amorphous mixed oxide of indium, gallium and zinc in the atomic proportions 2:1:1, O atom (bonded to 4 In; 3.30 Å from the defect) at an O vacancy (charge +2; the missing O was bonded to 2 In and 1 Ga; nearest metals In at 2.0 Å, In at 2.3 Å, Ga at 2.5 Å, In at 3.1 Å and In at 3.4 Å) by r²SCAN (remark: such values missed their lab check; a learned potential made the glass; includes a lasting rearrangement of the glass) -> quadrupole coupling C_Q of ¹⁷O 1.89 MHz, field-gradient asymmetry η 0.82
amorphous mixed oxide of indium, gallium and zinc in the atomic proportions 5:1:6, O atom (bonded to 2 In and 2 Zn; 3.84 Å from the defect) at an O vacancy (charge +2; the missing O was bonded to 2 In and 2 Zn; nearest metals Zn at 2.1 Å, In at 2.2 Å, In at 2.3 Å, Zn at 2.4 Å and Zn at 3.2 Å) by LAK on r2SCAN geometries (remark: such values missed their lab check; a learned potential made the glass) -> quadrupole coupling C_Q of ¹⁷O 2.60 MHz
amorphous In-Ga-Zn oxide (In:Ga:Zn = 1:4:1), O atom (bonded to 2 Ga and 1 Zn; 3.99 Å from the defect) at an O vacancy with one H 2.6 Å away (charge -1; as H on metal; the missing O was bonded to 1 In and 2 Ga; the metals nearest to the vacant site are Ga at 1.4 Å, In at 1.9 Å, Ga at 2.1 Å, Zn at 3.1 Å and Ga at 3.4 Å) by HSE06 on r2SCAN geometries (remark: such values missed their lab check; a learned potential made the glass; metals trap two of the electrons, and in HSE06 such forms are almost never as stable as charge +1) -> quadrupole coupling C_Q of ¹⁷O 5.67 MHz
amorphous mixed oxide of indium, gallium and zinc in the atomic proportions 3:2:1, O atom (bonded to 1 In and 2 Ga; 3.02 Å from the defect) at interstitial H (charge -1; as H on metal; nearest metals Ga at 1.5 Å, In at 2.3 Å, Ga at 3.4 Å, Ga at 3.7 Å and Zn at 3.8 Å) by HSE06 on r2SCAN geometries (remark: such values missed their lab check; a learned potential made the glass; usually not the lowest form at this charge; includes a lasting rearrangement of the glass) -> quadrupole coupling C_Q of ¹⁷O 3.98 MHz
amorphous mixed oxide of indium, gallium and zinc in the atomic proportions 2:1:3, O atom (bonded to 1 In, 1 Ga and 2 Zn; 2.85 Å from the defect) at an O vacancy holding one H (charge +1; as H on metal; the missing O was bonded to 2 In and 1 Ga; nearest metals In at 2.1 Å, In at 2.3 Å, Ga at 2.7 Å, Zn at 3.0 Å and Ga at 3.2 Å) by r²SCAN (remark: such values missed their lab check; a learned potential made the glass; includes a lasting rearrangement of the glass; the sign means little, as η is near 1) -> quadrupole coupling C_Q of ¹⁷O 2.06 MHz, field-gradient asymmetry η 0.95
gallium zinc oxide (amorphous, 5 Ga per 1 Zn), O atom (bonded to 3 Ga; 2.57 Å from the defect) at interstitial H (charge -1; as H on metal; nearest metals Ga at 1.5 Å, Ga at 2.5 Å, Ga at 2.8 Å, Ga at 2.9 Å and Ga at 2.9 Å) by LAK on r2SCAN geometries (remark: such values missed their lab check; a learned potential made the glass; usually not the lowest form at this charge; includes a lasting rearrangement of the glass) -> quadrupole coupling C_Q of ¹⁷O 5.59 MHz
InGaZnO4 (amorphous, low density, 5.24 g/cm³), O atom (bonded to 2 In and 1 Zn; 2.34 Å from the defect) at an O vacancy with one H 4.2 Å away (charge -1; as H on metal; the missing O was bonded to 2 In and 1 Zn; the metals nearest to the vacant site are In at 1.6 Å, In at 1.8 Å, Zn at 2.2 Å, Zn at 2.6 Å and In at 3.4 Å) by r²SCAN (remark: such values missed their lab check; a learned potential made the glass; metals trap two of the electrons, and in HSE06 such forms are almost never as stable as charge +1) -> quadrupole coupling C_Q of ¹⁷O 5.96 MHz, field-gradient asymmetry η 0.73
gallium zinc oxide (amorphous, 1 Ga per 5 Zn), O atom (bonded to 1 Ga and 3 Zn; 3.12 Å from the defect) at an O vacancy holding one H (charge -1; as H on metal; the missing O was bonded to 2 Ga and 1 Zn; nearest metals Ga at 1.4 Å, Ga at 1.6 Å, Zn at 1.7 Å, Zn at 3.2 Å and Zn at 3.3 Å) by r²SCAN (remark: such values missed their lab check; a learned potential made the glass; it may ionize in a larger cell; metals trap two of the electrons, and in HSE06 such forms are almost never as stable as charge +1) -> quadrupole coupling C_Q of ¹⁷O 1.51 MHz, field-gradient asymmetry η 0.35
amorphous In-Ga oxide (In:Ga = 1:2), O atom (bonded to 1 In and 2 Ga; 2.57 Å from the defect) at an O vacancy holding one H (charge -1; as H on metal; the missing O was bonded to 3 Ga; nearest metals Ga at 2.0 Å, Ga at 2.0 Å, Ga at 2.6 Å, In at 3.2 Å and Ga at 3.3 Å) by LAK on r2SCAN geometries (remark: such values missed their lab check; a learned potential made the glass; metals trap two of the electrons, and in HSE06 such forms are almost never as stable as charge +1) -> quadrupole coupling C_Q of ¹⁷O 5.09 MHz
amorphous Ga-Zn oxide (Ga:Zn = 1:1), O atom (bonded to 1 Ga and 3 Zn; 3.04 Å from the defect) at an O vacancy (charge 0; the missing O was bonded to 2 Ga and 1 Zn; nearest metals Ga at 1.5 Å, Ga at 1.7 Å, Zn at 2.5 Å, Ga at 3.5 Å and Ga at 3.8 Å) by LAK on r2SCAN geometries (remark: such values missed their lab check; a learned potential made the glass) -> quadrupole coupling C_Q of ¹⁷O 1.99 MHz
indium gallium oxide (amorphous, 1 In per 5 Ga), O atom (bonded to 3 Ga at 1.81 to 2.01 Å), pristine, quenched model 8 by HSE06 on r2SCAN geometries (remark: such values missed their lab check; a learned potential made the glass) -> quadrupole coupling C_Q of ¹⁷O 5.32 MHz
amorphous In-Ga-Zn oxide (In:Ga:Zn = 4:2:3), O atom (bonded to 3 In; to 3 In and 1 Zn without the defect; 2.54 Å from the defect) at an O vacancy with one H 2.2 Å away (charge -1; as H on metal; the missing O was bonded to 1 In, 1 Ga and 2 Zn; the metals nearest to the vacant site are Zn at 1.4 Å, Ga at 1.5 Å, Zn at 2.0 Å, In at 2.4 Å and Zn at 3.4 Å) by LAK on r2SCAN geometries (remark: such values missed their lab check; a learned potential made the glass; it may ionize in a larger cell; metals trap two of the electrons, and in HSE06 such forms are almost never as stable as charge +1) -> quadrupole coupling C_Q of ¹⁷O 3.66 MHz
indium zinc oxide (amorphous, 5 In per 1 Zn), O atom (bonded to 3 In at 2.07 to 2.14 Å), pristine, quenched model 3 by r²SCAN (remark: such values missed their lab check; a learned potential made the glass) -> quadrupole coupling C_Q of ¹⁷O 5.11 MHz, field-gradient asymmetry η 0.39
indium zinc oxide (amorphous, 1 In per 1 Zn), O atom (bonded to 4 In; 3.46 Å from the defect) at an O vacancy (charge 0; the missing O was bonded to 2 In and 2 Zn; nearest metals In at 1.7 Å, In at 2.0 Å, Zn at 2.1 Å, Zn at 2.5 Å and In at 3.6 Å) by LAK on r2SCAN geometries (remark: such values missed their lab check; a learned potential made the glass) -> quadrupole coupling C_Q of ¹⁷O -2.04 MHz
indium gallium oxide (amorphous, 1 In per 1 Ga), O atom (bonded to 2 In and 1 Ga; 2.82 Å from the defect) at an O vacancy with one H 2.1 Å away (charge -1; as H on metal; the missing O was bonded to 3 Ga; the metals nearest to the vacant site are Ga at 1.7 Å, In at 1.7 Å, Ga at 2.7 Å, Ga at 3.3 Å and Ga at 3.4 Å) by r²SCAN (remark: such values missed their lab check; a learned potential made the glass; metals trap two of the electrons, and in HSE06 such forms are almost never as stable as charge +1; includes a lasting rearrangement of the glass) -> quadrupole coupling C_Q of ¹⁷O 6.28 MHz, field-gradient asymmetry η 0.21
amorphous In-Zn oxide (In:Zn = 1:3), O atom (bonded to 1 In and 3 Zn; 3.73 Å from the defect) at an O vacancy with one H 3.4 Å away (charge -1; as H on metal; the missing O was bonded to 4 Zn; the metals nearest to the vacant site are In at 1.8 Å, Zn at 1.9 Å, Zn at 1.9 Å, Zn at 2.7 Å and Zn at 3.1 Å) by HSE06 on r2SCAN geometries (remark: such values missed their lab check; a learned potential made the glass; it may ionize in a larger cell; metals trap two of the electrons, and in HSE06 such forms are almost never as stable as charge +1) -> quadrupole coupling C_Q of ¹⁷O 2.62 MHz